Computed values

We ran transition-state theory on PBEsol on a single Mo adatom on Mo(110) with Co in a quarter of its top layer (remark: not checked against measurements; the added element's arrangement is assumed) and found that its single-path hopping rate in the most favorable direction at 25 °C is 1.3e-08 s⁻¹, its single-path hopping rate in the most favorable direction at 100 °C is 0.00016 s⁻¹, its single-path hopping rate in the most favorable direction at 250 °C is 7.3 s⁻¹ and its single-path hopping rate in the most favorable direction at 400 °C is 2800 s⁻¹. When the gas-phase dissociative ionization e⁻ + Ti(NH2)3 → Ti(NH2)2 + NH2⁺ + 2 e⁻ is calculated with B2GP-PLYP-D3(BJ)//ωB97X-D3(BJ) (remark: not checked against measurements), the thermochemical threshold at 0 K is 15.17 eV. We ran PBE0-D3(BJ) on the gas-phase reaction Zn(acac)2(C2H4) → Zn(acac)2 + C2H4 (acac: acetylacetonato) (remark: a ligand is only loosely held) and found that its Zn-L bond length in the reactant (L = leaving ligand, bound through C) is 3.638 Å, its Σ(Wiberg-Mayer bond orders) to the leaving ligand is 0.00, its Q_Bader(L), L = leaving ligand, reactant geometry is 0.01 e and its electronic dissociation energy to frozen fragments is 17 kJ mol⁻¹. We ran HSE on a Ni(Y) center in cubic yttrium oxide (Ia-3) (energetically preferred configuration in each charge state) (remark: the supercell may bias an open shell's anisotropy; not checked against measurements) and found that its change in defect formation energy at -1.5% volumetric strain under hydrostatic deformation, charge state 0 is -191 meV, its change in defect formation energy at +1.5% volumetric strain under hydrostatic deformation, charge state 0 is 175 meV, its ΔE_f at -2% biaxial strain in the (001) plane, lowest-energy defect orientation, q = 0 is -326 meV, its ΔE_f at +2% biaxial strain in the (001) plane, lowest-energy defect orientation, q = 0 is 118 meV, its change in defect formation energy at -1% strain under uniaxial stress along [110] for charge state 0, most favorable orientation is -116 meV and its change in defect formation energy at +1% strain under uniaxial stress along [110] for charge state 0, most favorable orientation is 6 meV. We ran BEEF-vdW on rescaled rev-vdW-DF2 geometries on P in place of one Si atom 5.1 Å below the Si-terminated C49-TiSi2(021) surface (axes a < c < b) (remark: the same calculation in rev-vdW-DF2 missed its lab check on pure metals; the real surface would probably be partly covered by its own adatoms) and found that its substitution energy of P for Si (P referenced to gas-phase PH3 minus 3/2 H2, Si to solid Si) is -0.22 eV. When a neutral S atom on Si's site in Cl/Si(001)-(2×1) (2.36 nm² surface cell) is calculated with r²SCAN+rVV10 (remark: the dopant has lost some of that site's bonds), the mean S–host bond length d_avg at a site in the second atomic layer is 2.32 Å. We ran r²SCAN + T-matrix and Boltzmann transport on a H(N) center in beta-silicon nitride (P63/m) (H relaxed away from the 2c N site (site on the triad axis), neutral charge state, 1E20 defects/cc, mean over directions) (remark: this method missed its lab check; this method makes the pure crystal's conductivity far too high; rough, as an atom is too loosely held to be harmonic) and found that its lattice thermal conductivity at room temperature with defect scattering from the mass difference only is 192 W/mK and its phonon thermal conductivity at room temperature with defect-induced force-constant changes but no mass difference is 79.3 W/mK. When one Kr atom in amorphous carbon-doped silicon oxide (SiCOH) with a methyl/Si molar ratio of one third (represented by Si30C10O55H30) (most stable location in one simulation box, center-to-nearest-atom distance in undisturbed glass: 2.74 Å, shortest contact: Kr···H 3.02 Å) is calculated with rev-vdW-DF2 on r²SCAN+rVV10 geometries (remark: not checked against measurements; the glass is a bond-switching model), the gas insertion energy E_ins (w.r.t. the free gas, negative for binding) is -0.24 eV. We ran ωB97M-V//ωB97X-D3(BJ) on the gas-phase dissociative ionization e⁻ + tBu-amd → CH3CNC(CH3)3⁺ + NtBu + 2 e⁻ (parent molecule: the neutral radical of the N,N'-di-tert-butylacetamidinato ligand) (remark: not checked against measurements) and found that its thermochemical threshold at 0 K is 8.41 eV. When the surface step cyclo[CH(SiH3)CHCHCHCH]* → (Cp)* + SiH3* on the Ru/Si-terminated CsCl-type RuSi(110) surface is calculated with optB88-vdW//rev-vdW-DF2 (remark: the same calculation in rev-vdW-DF2 missed its lab check; it probably has a faster way to split), the E_TS − E_IS, with the adsorbed reactant as initial state is 0.95 eV and the E_TS relative to the gas-phase reactant is -1.19 eV. When a Ti(Hf) center in hafnon (hafnium silicate) (energetically preferred configuration in each charge state) is calculated with DD-r²SCAN (remark: not checked against measurements), the (-1/-2) defect level above the top of the valence band is 7.10 eV, the shift per unit pressure of the (-1/-2) defect level measured from the valence band edge, E_T − E_V is 46 meV/GPa and the ∂(E_CBM − ε(-1/-2))/∂P is -21 meV/GPa. We ran HSE06-D3//r²SCAN+rVV10 on EtSH adsorbed on Si(111), with one H on each top Si atom (0.87 intact molecules per nm²) (remark: not checked against measurements) and found that its adsorption energy, defined as E(adsorbate/surface) − E(surface) − E(free adsorbate) is -0.34 eV. We ran PBEsol on r²SCAN geometries on the twin-like I3 (T2) stacking fault on (0001) planes in hexagonal indium phosphide (P63mc) (remark: not checked against measurements) and found that its fault energy per unit area is -23.0 mJ/m². When the gas-phase ligand exchange SiHCl3 + AlH3 → SiH2Cl2 + AlH2Cl is calculated with transition-state theory with Eckart tunneling on ωB97M-V//ωB97X-D3(BJ) (remark: not checked against measurements; overstated, as the saddle lies below the reactants), the base-10 logarithm of the high-pressure-limit probability of reaction per collision at 100 °C is -5.1, the base-10 logarithm of the high-pressure-limit probability of reaction per collision at 200 °C is -5.0, the base-10 logarithm of the high-pressure-limit probability of reaction per collision at 300 °C is -4.8 and the base-10 logarithm of the high-pressure-limit probability of reaction per collision at 400 °C is -4.7. When the reaction Si-O + H2 → Si-H + H-O of one molecule with one Si-O bond in carbon-bridged OSG (SiCOH) with bridging CH2:O = 1:3 (model Si32C16O48H32) (site selected for a low-energy activated complex, Si–O distance 1.63 Å, first shell of 3 O and 1 C for the attacked Si and 2 Si for the leaving O, Si–O–Si = 138°) is calculated with PBE0-D3(BJ) on r²SCAN+rVV10 geometries (remark: not checked against measurements; the glass is a bond-switching model), the E(pre-reaction complex) − E(empty glass) − E(free molecule) is -0.15 eV. When a slab model of the monoclinic Hf0.5Zr0.5O2 (100) surface (P21/c, free-standing, 6 cation layers) (alternate-plane Hf/Zr ordering, ε_biaxial = +1.5%, bare surfaces) is calculated with r²SCAN+rVV10 (remark: not checked against measurements), the mean surface M–(μ_2-O) bond distance is 1.97 Å, the Bader partial charge averaged over surface oxygen atoms bridging 2 cations is -1.21 e, the mean surface M–(μ_4-O) bond distance is 2.26 Å and the Bader partial charge averaged over surface oxygen atoms bridging 4 cations is -1.38 e. We ran r²SCAN+rVV10 on the etch step *CuCl + *Cl → CuCl2(g) (the Cu is an adatom, and takes Cl from the terrace) on Cu(100) with 5.9 Cl per nm² on its terrace (1.01 nm² cell) (remark: not checked against measurements; the open-shell product is less sure) and found that its ΔE_rxn (to separated products) is 3.40 eV and its energy change on desorption of the gaseous product is 3.66 eV. We ran a collision-limit estimate on PBE0-D3(BJ) on the gas-phase reaction Si(nBu)(OMe)3 → Si(OMe)3 + nBu (remark: not checked against measurements) and found that its log10 of the upper-bound first-order rate constant (s⁻¹) in the high-pressure limit at 200 °C is -20.8, its log10 of the upper-bound first-order rate constant (s⁻¹) in the high-pressure limit at 300 °C is -13.5 and its log10 of the upper-bound first-order rate constant (s⁻¹) in the high-pressure limit at 400 °C is -8.5. When hexagonal Pd5Sr (P6/mmm) is calculated with RPBE, the a is 5.5214 Å and the c lattice constant is 4.4823 Å. In experiments on it, a = 5.411, c = 4.416 Å (Cu5Ca type, X-ray diffraction). When the reaction SiCl3* → SiCl2* + Cl* on Si-terminated ZrSi2(021) (axes c < a < b) is calculated with harmonic transition-state theory on rev-vdW-DF2 (remark: this method missed its lab check on barriers; the barrier may be too low, as DFT didn't follow the whole path), the log10 of the rate constant of the forward reaction in s⁻¹ at 200 °C is 9.2, the log10 of the rate constant of the forward reaction in s⁻¹ at 300 °C is 9.7, the log10 of the rate constant of the forward reaction in s⁻¹ at 400 °C is 10.1 and the lg(k_rev/s⁻¹) at 300 °C, site-normalised, unit coverages is 3.9. When an O atom (neighbours Ga at 1.88 Å (which has 3 O), Ga at 1.92 Å (5 O), Zn at 1.99 Å (4 O); 1.79 Å from the defect) at an O vacancy holding one H (charge -1; as H on metal; the missing O was bonded to 2 Ga and 2 Zn; nearest metals Ga at 1.3 Å, Zn at 1.8 Å, Zn at 2.1 Å, Zn at 3.2 Å and Zn at 3.4 Å) in amorphous Ga-Zn oxide (Ga:Zn = 1:1) is calculated with HSE06 on r²SCAN geometries (remark: such values missed their lab check; a learned potential made the glass; metals trap two of the electrons, and in HSE06 such forms are almost never as stable as charge +1; the sign means little, as η is near 1), the ¹⁷O quadrupolar coupling constant C_Q is 4.42 MHz and the quadrupole asymmetry parameter η is 0.91. When Pca2₁ Hf0.5Zr0.5O2 with 6.25% Si on the cation sites (film orientation (001), biaxial strain -3%, alloy model: one Hf15Zr15Si2O64 SQS, domain state: single, tensor axes: 1 = long axis, 3 = P direction from the fluorite reference) is calculated with LDA (remark: not checked against measurements; functionals disagree widely), the stress-form piezoelectric constant (e33) is -0.37 C/m². When the gas-phase dissociative ionization e⁻ + SnMe2(iPr) → SnMe(iPr)⁺ + CH3 + 2 e⁻ is calculated with ωB97M-V//ωB97X-D3(BJ) (remark: not checked against measurements), the thermochemical threshold at 0 K is 9.04 eV. When Si–O bond cleavage in SiF3-OSi(OH)3 (a cluster model of SiO2) by NH2O⁻ in aqueous solution (3 additional explicit H₂O, etchant at 1 mol L⁻¹, alternative pathway (associative) rather than the lowest found) is calculated with r²SCAN-D4/SMD//B3LYP-D4 (remark: this method missed its lab check), the Gibbs energy of activation at 25 °C taken as the largest increase from the reactants or any preceding minimum is 51.4 kJ mol⁻¹.